Simulation summary

| Compound | Symmetry | Functional | Volume [Å³ per atom] |
|---|---|---|---|
| CoFeGaO4 | P4122 | r2SCAN+U | 10.5 |
| AgK2Se4Ta | Fddd | DFT (r2SCAN) | 31.0 |
| LaZnPO | P4/nmm | DFT-PBE | 18.3 |
| Li3FeSb2 | I-42d | DFT (r2SCAN) | 21.6 |
| CsLi5S3 | P4/nmm | DFT-PBE | 19.8 |
| BaBr3Cs | Pnma | r2SCAN+rVV10 | 44.0 |
| I10SnTl6 | R3 | r2SCAN+rVV10 | 38.7 |
| GeSc6W | Amm2 | DFT (r2SCAN) | 22.1 |
| InLiSe6Si2 | I-42d | r2SCAN+rVV10 | 25.2 |
| Cs2PdSe4 | Cmcm | r2SCAN+rVV10 | 31.5 |
| Li2O7Pd3 | P-1 | DFT (r2SCAN) | 11.1 |
| AsFeZr | Pnma | DFT (r2SCAN) | 16.0 |
| SrEuAs2 | P-62m | r2SCAN+rVV10 | 29.2 |
| F3HgTl | Pm-3m | DFT-PBE | 19.6 |
| FeKSb | P4/nmm | r2SCAN+rVV10 | 26.9 |
| Ba2O6UZn | Fm-3m | DFT (r2SCAN) | 14.8 |